Ru(0001) surface with a 1/4 ML p(2×2) oxygen adlayer in hcp hollow sites, surface Ru atom (bonded to O and 9 Ru, and to Cl of the adsorbate; 1.1 Å below the adsorbate-free surface's top heavy atom; one of 2 alike) beside reacted SOCl2 (split into OS (on Ru) and 2 × Cl (on Ru)), coverage 0.99 per nm² by r2SCAN+rVV10 (remark: other products may be lower) -> d(Ru–O) 2.04 angstrom, smallest bonded Ru–Ru distance 2.58 angstrom, maximum bond distance r_max(Ru–Ru) 2.86 angstrom, interatomic distance of the Ru-Cl bond (substrate to adsorbate) 2.50 angstrom